First-principles data

Sc$_{2}$MoO$_{6}$ in I$\bar{4}$2m; HSE06; computed electronic band gap 4.66 eV
1T-HfS2 in P-3m1; HSEsol; computed E$_{g}$^dir 2.750 eV
Mg$_{5}$Ag$_{3}$ in Cmmm; r2SCAN; lattice parameter a 6.743 Å; unit cell dimension b 9.450 Å; length of lattice vector c 4.706 Å; density ρ 4.930 g cm⁻³; mean nearest-neighbour (NN) spacing 2.859 Å
V$_{2}$FePt$_{5}$ in P$\bar{4}$m2; LDA (remark: doubtful); net magnetization 0.15 μB/atom
K$_{4}$InBrCl$_{4}$ in Cm, (001) plane strained biaxially by -2.4%; CHGNet 0.3.0 (machine-learned potential); E$_{strained}$ − E$_{unstrained}$ 2.967 meV atom⁻¹; average of the two in-plane principal stresses (tension taken as positive) -0.601 GPa
RhNiAg$_{2}$Al$_{4}$ in Imm2; r2SCAN; DOS near E$_{F}$ (about ±0.4 eV) 0.298 states/eV per atom
Mn$_{2}$SeTe in Cm; MGGAC; net magnetization 0.00 μB/atom
Hf2RhHg3 in P4mm; PBEsol; DOS near E$_{F}$ (about ±0.2 eV) 0.580 states/eV per atom
NbCu3 in I4/mmm; PBEsol; DOS near E$_{F}$ (about ±0.2 eV) 0.362 states/eV per atom; average electron speed at the Fermi level 4.110 10⁵ m/s
Ti$_{3}$TaTl$_{2}$C$_{2}$ in P3m1; GAM; DOS near E$_{F}$ (about ±0.2 eV) 0.382 states/eV per atom
YZr$_{2}$Au$_{3}$ in P4/mmm; r2SCAN; average volume per atom 21.0 A^3/atom
Ca$_{4}$Zn$_{2}$As$_{2}$BiSb in Cm; PET-OMAD-S+D3(BJ) (machine-learned potential) (remark: without LO-TO splitting); highest-frequency Γ mode without LO–TO splitting 248 cm-1
V2Ti3Si4 in P21/c; MS-PBEl; computed electronic band gap 0.00 eV
Pt3Ag5 in Cmmm; r2SCAN; bulk elastic modulus 151 GPa
Mg4Sn3GeAs8 in P1, +2% uniaxial strain along [001], other dimensions held; LC-ωPBE; computed electronic band gap 5.70 eV
Na$_{3}$CrH$_{6}$ in C2/m, (001) plane strained biaxially by -1.5%; LDA; computed electronic band gap 1.42 eV
Ni$_{6}$AgAu in P4/mmm, ferromagnetic; PBEsol; DOS near E$_{F}$ (about ±0.2 eV) 1.509 states/eV per atom; spin polarization near E$_{F}$ -75.86 %; largest on-site spin moment 0.564 μB
Pd5Ni in P-62m; HSE06; average volume per atom 14.6 A^3/atom
AgMnZnAsTe$_{4}$ in I$\bar{4}$; PET-OMat-S (machine-learned potential); bulk elastic modulus 39 GPa
WRh2Al in P4/mmm; LDA; wavenumber of the lowest-lying optical phonon at the Brillouin zone centre (negative if imaginary) 146.1 cm-1
ScTlS$_{2}$ in R$\bar{3}$m; PBEsol; single-crystal elastic constant C13 36.27 GPa; single-crystal elastic constant C33 110.8 GPa; single-crystal elastic constant C44 33.83 GPa; Voigt-Reuss-Hill Poisson ratio ν$_{VRH}$ 0.258; polycrystalline P-wave velocity 4.170 km/s; v$_{t}$ (polycrystal) 2.382 km/s
Nb$_{4}$S$_{6}$TeSe in Pm; r2SCAN+rVV10; DOS near E$_{F}$ (about ±0.4 eV) 0.644 states/eV per atom
Ru$_{4}$Ni$_{5}$ in I4/mmm, constrained to the Fe$_{4}$Ni$_{5}$ lattice; r2SCAN; bulk elastic modulus 361 GPa
SrHfSb$_{2}$O$_{8}$ in P$\bar{3}$, constrained to the SrHfP$_{2}$O$_{8}$ lattice; HSE12; computed electronic band gap 4.31 eV